DFT results

| compound | system | functional | remark | harmonic wavenumber [cm-1] |
|---|---|---|---|---|
| adsorbate-free GaN(10-10) | band of the antisymmetric Ga-N stretch of N bonded to three Ga and Si (the higher in wavenumber of 2 such; one mode per cell) at the reacting site after the step SiMe3(NMe2) → SiMe3* + NMe2*, A_cell = 1.0 nm² | DFT-PBEsol | the product may have lower forms | 577 |